{"formula": "SrAl2H2", "sg": "P-3m1, trigonal", "xc": "RPA@r2SCAN", "remark": "doubtful: it includes the strain energy of another functional's geometry", "formation enthalpy [eV/atom]": -0.36}